First-principles data

Crystal	Symmetry	Case	Method	²⁷Al CQ [MHz]	Voronoi spin population of the atom [electrons]
wurtzite AlN	P6_3mc	complex of Li replacing Al and H in an interstitial position, charge 0, spin 1/2, about Cs symmetry, nucleus: Al with 4 N at 1.87 to 1.93 Å and 1 Li at 2.62 Å, 1.93 Å from the atom with the most spin	DD-PBE0 on HSE06 geometries	7.70	0.001